DFT results

Crystal, Space group, Case, Functional, Result
Nb₂Mo₂S₅Se₃, "P1, triclinic", "antimony substitutional on selenium (site 1 of 3), on 1 of 6 sublattice sites", r2SCAN meta-GGA, density of states within about 0.4 eV of the Fermi energy 0.524 states/eV per atom
(101̄0) AuCoS₂ surface, "R3̄m, rhombohedral", d_slab = 5.7 Å, DFT (PBEsol), surface energy γ 1.06 J/m^2